Simulation summary

- tetragonal NbGeAs in No. 129, H at an interstitial site: revTPSS (remark: in a cell of 12 atoms) single-atom hydrogen binding energy in the host -1.36 eV, change in cell volume induced by one extra hydrogen atom 3.8 Å3
- monoclinic Lu6V36C35 in No. 12, H at an interstitial site: r2SCAN meta-GGA single-atom hydrogen binding energy in the host 1.12 eV, change in cell volume induced by one extra hydrogen atom 0.8 Å3, ΔM_tot of the cell on adding one H atom 0.00 μB
- CaGa3Si in I4mm, interstitial H: r2SCAN meta-GGA (remark: in a cell of 10 atoms) single-atom hydrogen binding energy in the host -0.46 eV, change in cell volume induced by one extra hydrogen atom 13.6 Å3
- PdSn in Pnma, interstitial H: r2SCAN meta-GGA single-atom hydrogen binding energy in the host -0.83 eV, change in cell volume induced by one extra hydrogen atom 4.5 Å3, ΔM_tot of the cell on adding one H atom 0.00 μB
- orthorhombic ZnGaSbTe in No. 31, H at an interstitial site: r2SCAN+rVV10 single-atom hydrogen binding energy in the host -1.84 eV, change in cell volume induced by one extra hydrogen atom 22.1 Å3, ΔM_tot of the cell on adding one H atom 0.00 μB
- orthorhombic GdBeAlO4 in No. 62, H at an interstitial site: r2SCAN meta-GGA single-atom hydrogen binding energy in the host -2.63 eV, change in cell volume induced by one extra hydrogen atom 2.2 Å3, ΔM_tot of the cell on adding one H atom 1 μB
- CoCuAl2 in P4/mmm, interstitial H: r2SCAN meta-GGA (remark: in a cell of 32 atoms) single-atom hydrogen binding energy in the host -0.76 eV, change in cell volume induced by one extra hydrogen atom 2.5 Å3
- tetragonal Fe3Co in No. 123, H at an interstitial site: r2SCAN meta-GGA single-atom hydrogen binding energy in the host -0.26 eV, change in cell volume induced by one extra hydrogen atom 3.4 Å3, ΔM_tot of the cell on adding one H atom 0.33 μB, net moment loss −ΔM on addition of one H atom -0.33 μB
- orthorhombic KNaCdTe2 in No. 36, H at an interstitial site: r2SCAN+rVV10 single-atom hydrogen binding energy in the host -1.80 eV, change in cell volume induced by one extra hydrogen atom 2.3 Å3, ΔM_tot of the cell on adding one H atom 1 μB
- orthorhombic MgHfSi2O7 in No. 74, H at an interstitial site: r2SCAN meta-GGA (remark: may include the filling of a band) single-atom hydrogen binding energy in the host -2.53 eV
- cubic LiScTe2 in No. 227, H at an interstitial site: r2SCAN meta-GGA single-atom hydrogen binding energy in the host -1.48 eV, change in cell volume induced by one extra hydrogen atom 0.0 Å3, ΔM_tot of the cell on adding one H atom 0.00 μB
- monoclinic Y5Ni2 in No. 15, H at an interstitial site: r2SCAN meta-GGA single-atom hydrogen binding energy in the host 0.95 eV, change in cell volume induced by one extra hydrogen atom 3.4 Å3, ΔM_tot of the cell on adding one H atom 0.00 μB
- L12 Fe3Al in Pm-3m, interstitial H: r2SCAN meta-GGA (remark: in a cell of 8 atoms) single-atom hydrogen binding energy in the host 0.04 eV, change in cell volume induced by one extra hydrogen atom 2.2 Å3
- orthorhombic Li2Y2Ge3 in No. 63, H at an interstitial site: r2SCAN meta-GGA single-atom hydrogen binding energy in the host -0.18 eV, change in cell volume induced by one extra hydrogen atom 5.0 Å3, ΔM_tot of the cell on adding one H atom 0.00 μB
- tetragonal ZrGa2Al in No. 123, H at an interstitial site: r2SCAN meta-GGA single-atom hydrogen binding energy in the host -0.90 eV, change in cell volume induced by one extra hydrogen atom 3.6 Å3, ΔM_tot of the cell on adding one H atom 0.00 μB
- Mn4CoGe3 in P-31m, interstitial H: r2SCAN meta-GGA single-atom hydrogen binding energy in the host -0.08 eV, change in cell volume induced by one extra hydrogen atom 1.8 Å3, ΔM_tot of the cell on adding one H atom -0.29 μB, net moment loss −ΔM on addition of one H atom 0.29 μB